DFT results

* BaP4Te2 [Pnma], Ge substituting for P (Ge_{P}), 4c position, (x, y, z) = (0.38, 0.25, 0.12): r2SCAN+rVV10 with HSE06 band edges zero-phonon energy for electron capture at a centre of charge 0 1.37 eV, d_FC (electron capture, initial charge state 0) 0.25 eV, average phonon energy for electron capture in charge state 0 16 meV, lower-bound Huang-Rhys factor for capture of an electron by the defect with charge 0 16.0, classical activation energy for non-radiative electron capture by a centre of charge 0 1.27 eV, E_em (radiative e⁻ capture, initial charge 0) 1.12 eV
* β-magnesium pyrovanadate, neutral vanadium monovacancy (v_{V}), 2i, frac. coords. 0.46 0.15 0.36, μ_V at the V-rich limit: r2SCAN E_f 11.62 eV
* orthorhombic copper cadmium germanium selenide, F substituting for Se (F_{Se}), Wyckoff site 4b, x = 0.23, y = 0.85, z = 0.86: r2SCAN with HSE06 band edges E(+/-) - E_VBM 0.76 eV, E_CBM - E(+/-) 0.17 eV
* Fe2Se3S (001) [Pm], top layer Se, then Fe and S, from the bulk band edges: HSE06 ionization potential 5.28 eV